DFT results

[r2SCAN meta-GGA] InGaF4 [C2/c], neutral F vacancy, site 8f at 0.11 0.37 0.92, F-rich: unrelaxed formation energy = 5.44 eV, change of net moment = 1 μB
[r2SCAN meta-GGA] tetragonal ordered BeTe₀.₆Se₀.₄ [#119], small hole polaron (remark: no self-trapped carrier was found): trapping energy = 0.00 eV
[r2SCAN meta-GGA] HfZrO4 [Pc], Y on Hf's site next to a vacancy of O, an ordered alloy: metastable transition level above valence band (-1/-2) = 4.51 eV, metastable transition level above valence band (-2/-3) = 4.43 eV
[r2SCAN+rVV10] rhombohedral SrBi₂O₄ [#166], (0001) face, BiO-terminated, with O beneath: cleavage energy = 18.4 meV/Å², tensile surface stress averaged over directions = 0.2 N/m
[RPA+ on r2SCAN's orbitals] GaSb (gallium antimonide), H diffusing interstitially, q = -1: migration barrier (in all three dimensions) = 0.95 eV
[r2SCAN+rVV10] rhombohedral Rb₈ThO₆ [#148]: formation energy = -1.75 eV/atom
[r2SCAN+U] tetragonal ScZrMoO₆ [#102], (100) face, O-terminated, with 2 O beneath: filled surface states above valence top = 0.65 eV, tensile surface stress averaged over directions = 0.9 N/m
[r2SCAN+rVV10 with HSE06 band edges] orthorhombic Cd₃SeS₂ [#43], N(S) center, site 8a at 0 0 0.63, in the growth that favours it most: formation energy with Fermi level in mid gap = 2.95 eV
[HSE06 hybrid DFT] BaC4O4 [I4/mcm], (310) surface, ending in O (out of CO2) over half a plane of Ba, CO (out of CO2) and C, from the bulk band edges: electron affinity = 1.74 eV
[r2SCAN meta-GGA] tetragonal Nb₂OsB₂ [#128], v(Nb)[0] center, Nb-rich: formation energy = 3.43 eV
[r2SCAN with HSE06 band edges] rhombohedral MoTeO₆ [#148], Oᵢ center, in equilibrium with the phases into which the crystal would decompose: formation energy with Fermi level at valence band top (charge -2) = 8.49 eV
[HSE06 hybrid DFT] DyBi2O4I [P4/mmm], O on I's site (remark: 4f levels left out): transition level above valence band (+1/-1) = 0.87 eV, transition level below conduction band (+1/-1) = 1.30 eV